First-principles data

According to GLLB-SC, GaB2P2Sb in P3m1 has an electron effective mass of 0.34 m_e.
According to r²SCAN, a (100)-oriented Cu2SiTe3 surface in Imm2 (4.2 Å thick layer) has an ionization potential of 4.7 eV.
At the r²SCAN level, Ga6InP3NSb3 in Cm (remark: doubtful: the cell and its end members may not have kept one structure) shows an energy of mixing from InGa6P4Sb3 and InGa6N4Sb3 in the Cm structure of 35.92 meV/atom.
According to optB88-vdW, a (110)-oriented AlZnAuSc surface in F-43m (6.8 Å thick layer) has a calculated band gap of 0.0 eV.